First-principles data

Si2N2O (amorphous, surface groups per nm²: 1.7 NH2, 3.4 OH, 3.4 NH), etch step (*NH)(*O)SiF2 + HF(g) → (*NH)SiF3 + *OH (HF breaking the Si-O back bond, with a neighbouring group of the surface as the proton's relay; once the site has reacted with 1 HF), at the Si that starts bonded to F at 1.58, F at 1.60, O at 1.62 and N at 1.68 Å, whose 1.62 Å bond breaks, 1.18 nm² cell; RPBE//r2SCAN+rVV10 (remark: not checked against measurements; its edge-sharing tetrahedra may be unusually reactive; one patch of a glass that a learned potential made; one site of one small amorphous model; the surface is metastable, as it has a lower form); product energy relative to the separated reactants 0.14 eV
the reaction Ir(MeCp)(cod)* → Ir(MeCp)* + cod* on Ir(100), cod: 1,5-cyclooctadiene; r2SCAN+rVV10//rev-vdW-DF2 (remark: this method puts whole depositions too far uphill); ΔE_rxn (species adsorbed separately) -3.88 eV
Ge(110) with a monolayer of H (one on each outermost Ge atom), etch step (*Ge)(*GeH)2GeCl + Cl2(g) → (*Ge)(*GeH)GeCl2 + *GeHCl (Cl2 breaking the Ge-Ge chain bond), 1.36 nm² cell; RPBE//r2SCAN+rVV10 (remark: not checked against measurements; a ligand bridges two atoms, which the equation doesn't show; other bonds change too); product energy relative to the separated reactants -0.66 eV
CHCHCCHCH* → CHCHCCHC* + H* step on a η2-CuAl(001) slab with Al/Cu termination, Miller indices referred to axes b < c < a; r2SCAN+rVV10//rev-vdW-DF2 (remark: not checked against measurements); ΔE_rxn (species adsorbed separately) 1.12 eV
otherwise adsorbate-free InN(11-20) surface, reaction OH* → O* + H* (decomposition of an adsorbed fragment; the group's H moves to a surface N atom that is three or more bonds from its site, and its O atom bonds to a surface In atom that is two bonds from its site) at two bonded surface atoms (In-OH and N-H), 1.40 nm² cell; HSE06-D3(BJ)//r2SCAN+rVV10 (remark: not checked against measurements; the reference surface relaxed to a lower form); reaction energy ΔE 0.64 eV
O-transfer step from adsorbed RhO(CH2CHCHCH2) to the Rh(100) surface, RhO(CH2CHCHCH2)* → Rh(CH2CHCHCH2)* + O*; optB88-vdW//rev-vdW-DF2 (remark: this method puts whole depositions too far uphill); ΔE_rxn (species adsorbed separately) -0.05 eV
reaction Cu(acac)* → Cu(CH3C(O)CHC(CH2)O)* + H* on Al/Cu-terminated θ-CuAl2(101), acac: acetylacetonate; rev-vdW-DF2 (remark: this method puts whole depositions too far uphill); ΔE_rxn (species adsorbed separately) 0.29 eV
dissociation of adsorbed CH3C(CH)N into adsorbed CH3CN and CH on Ni/Si-terminated NiSi(010) (lattice parameters b < a < c); rev-vdW-DF2 (remark: not checked against measurements); ΔE_rxn (species adsorbed separately) 0.09 eV
formation of CH3* and OH* from CH3OH* on molybdenum (110) precovered with CH2CHCHCH2 at an areal density of 1.8 × 10¹⁴ cm⁻², 1.12 nm² cell; r2SCAN+rVV10//rev-vdW-DF2 (remark: not checked against measurements; the layer has a lower arrangement that the search missed); ΔE_rxn (species adsorbed separately) -2.18 eV
clean (111) surface of Cu, reaction Me* + H* → CH4 (ligand's removal by adsorbed hydrogen; following CH4 → Me* + H*), 0.88 nm² cell; r2SCAN+rVV10 (remark: not checked against measurements); reaction energy to the separated products -0.33 eV; reaction energy ΔE before by-product desorption, products adsorbed -0.48 eV; energy required to desorb the gaseous product 0.15 eV
surface step ZrCl4* + AlI3* → AlClI3* + ZrCl3* at the Al-terminated (110) facet of D0_23-type ZrAl3; r2SCAN+rVV10//rev-vdW-DF2 (remark: this method puts whole depositions too far uphill); ΔE_rxn (species adsorbed separately) 1.65 eV
on-surface decomposition of Ti(N(CH3)2)3* to Ti(N(CH3)2)2* and N(CH3)2* on Si/Ti-terminated Ti5Si3(0001); rev-vdW-DF2 (remark: this method puts whole depositions too far uphill; the program warned about an electronic state); ΔE_rxn (species adsorbed separately) -0.43 eV
surface decomposition of HCO* to CO* + H* on the Si termination of Mo5Si3(110); optB88-vdW//rev-vdW-DF2 (remark: not checked against measurements); ΔE_rxn (species adsorbed separately) -0.64 eV
reaction CH3OH* → CH3O* + H* on Ru(0001) precovered with 1.3 hfac per nm², 1.59 nm² cell, hfac: hexafluoroacetylacetonate; optB88-vdW//rev-vdW-DF2 (remark: not checked against measurements); ΔE_rxn (species adsorbed separately) -0.41 eV
the reaction MoCp2* → Mo(Cp)* + (Cp)* on Si-terminated hexagonal MoSi2(10-11); rev-vdW-DF2 (remark: this method puts whole depositions too far uphill; the surface itself rearranges); ΔE_rxn (species adsorbed separately) 0.09 eV
SiBCN glass (H atomic fraction 8%, model stoichiometry Si28B24N54C8H10), reaction B-N + HBr → B-Br + H-N of one molecule with one B-N bond, at one 1.44 Å bond picked as typical, with the attacked B bonded to 2 N and 1 C, and the leaving N to 1 H and 2 B at angles of 104° and 114° to the bond; r2SCAN on r2SCAN+rVV10 geometries (remark: the same calculation in r2SCAN+rVV10 missed its lab check on reaction energies; the glass is a bond-switching model; this glass's gap and easiest reactions may be those of defects; the molecule splits at another bond first); energy of reaction from the separated gas molecule and glass, negative when energetically favored -0.28 eV
reaction Al(CH2CHCH2)(N(CH3)2)2* → Al(CH2CHCH2)(N(CH3)2)* + N(CH3)2* on Al-terminated Ni2Al3(10-11); r2SCAN+rVV10//rev-vdW-DF2 (remark: this method puts whole depositions too far uphill); ΔE_rxn (species adsorbed separately) -0.61 eV
the reaction HfH(NH)Cl* → HfH(NH)* + Cl* on Hf/N-terminated HfN(100); optB88-vdW//rev-vdW-DF2 (remark: this method puts whole depositions too far uphill); ΔE_rxn (species adsorbed separately) 0.48 eV
amorphous Si3N4 with 4.3 F and 4.3 NH per nm², etch step (*N)2SiF2 + H(g) → (*N)SiHF2 + *N• (H• breaking the Si-N back bond, from the Si side; once the site has reacted with 1 HF), at a site with one Si that starts bonded to F at 1.58, F at 1.58, N at 1.72 and N at 1.74 Å, whose 1.74 Å bond breaks, 1.16 nm² cell; rev-vdW-DF2//r2SCAN+rVV10 (remark: not checked against measurements; its edge-sharing tetrahedra may be unusually reactive; one patch of a glass that a learned potential made; one site of one small amorphous model; the surface is metastable, as it has a lower form); product energy relative to the separated reactants -0.10 eV
the reaction SiBrCl3* → SiBrCl2* + Cl* on Si/Ti-terminated C54-TiSi2(131) (axes a < b < c); rev-vdW-DF2 (remark: not checked against measurements); ΔE_rxn (species adsorbed separately) -2.59 eV
W(110) with a terrace Br density of 0.9 per nm², etch step *WBr4 + *Br → WBr5(g) (the W is an adatom, and takes Br from the terrace), 1.13 nm² cell; r2SCAN+rVV10 (remark: not checked against measurements; the open-shell product is less sure); reaction energy including product desorption 7.89 eV
surface reaction cyclo[C(CH3)(SiH3)CHCHCHCH]* → cyclo[C(CH3)(SiH2)CHCHCHCH]* + H* over the Si-terminated (210) facet of HfSi (axes b < c < a); r2SCAN+rVV10//rev-vdW-DF2 (remark: not checked against measurements); ΔE_rxn (species adsorbed separately) 0.14 eV
reaction WCl6* + Si* → WCl5* + SiCl* on Si-terminated tetragonal WSi2(112) precovered with 14.5 Si per nm², 1.24 nm² cell; optB88-vdW//rev-vdW-DF2 (remark: this method puts whole depositions too far uphill; the layer rearranges into a lower form than its reference; an adsorbed state may be short-lived; the surface itself rearranges; the search may have missed a lower arrangement of the layer); ΔE_rxn (species adsorbed separately) -1.40 eV
hydroxylated α-Al2O3(0001) surface bearing 15.3 bridging OH per nm², reaction O-H* + O-Ta(NMe2)4* → (O)2Ta(NMe2)3* + HNMe2 (later ligand exchange; following O-H* + Ta(NMe2)5 → O-Ta(NMe2)4* + HNMe2; the grafted Ta is bonded to one O of the surface), 1.37 nm² cell; RPBE//r2SCAN+rVV10 (remark: not checked against measurements); reaction energy to the separated products -1.32 eV; ΔE_r (to separated products, best site found) -1.37 eV; ΔE_r to the adsorbed state, before desorption -0.78 eV; ΔE_des (gaseous product) -0.54 eV
hydroxylated β-Ga2O3(010), with 5.8 terminal OH and 5.8 bridging OH per nm², reaction O-In(NMe2)2* + H2O → O-In(NMe2)(OH)* + HNMe2 (co-reactant's ligand exchange; following O-H* + In(NMe2)3 → O-In(NMe2)2* + HNMe2; the grafted In is bonded to one O and two OH of the surface), 1.37 nm² cell; HSE06-D3(BJ)//r2SCAN+rVV10 (remark: not checked against measurements; other bonds change too); E(separated products) − E(separated reactants) 0.09 eV; energy required to desorb the gaseous product 1.10 eV
H-transfer step from adsorbed CH3N(C)CH2CNC to the Co(0001) surface, CH3N(C)CH2CNC* → CH3N(C)CHCNC* + H*; rev-vdW-DF2 (remark: not checked against measurements); ΔE_rxn (species adsorbed separately) -0.19 eV
amorphous InGaZnO4, reaction Zn-O + H2 → Zn-H + H-O of one molecule with one Zn-O bond, at one 1.99 Å bond picked as typical, with the attacked Zn bonded to 4 O, and the leaving O to 3 Zn and 1 In at angles of 107°, 108° and 126° to the bond; PBE0-D3(BJ) on r2SCAN+rVV10 geometries (remark: the same calculation in r2SCAN+rVV10 missed its lab check on reaction energies; a learned potential made the glass; other bonds change too; the search is unsure in glasses with a metal; reducing the cations instead may be far more favourable); energy of reaction from the separated gas molecule and glass, negative when energetically favored 1.24 eV
otherwise hydrogen-terminated Ge(110) surface, reaction I* + H* → HI(g) (recombinative desorption) at two top atoms that face each other across a trough (Ge-I and Sn-H), 1.36 nm² cell; RPBE//r2SCAN+rVV10 (remark: not checked against measurements); reaction energy to the separated products 1.38 eV
the reaction Ru(OH)* + H* → Ru* + H2O* on Al/Ru-terminated RuAl(110); r2SCAN+rVV10//rev-vdW-DF2 (remark: this method puts whole depositions too far uphill; the slab's lower magnetic state isn't used); ΔE_rxn (species adsorbed separately) 1.04 eV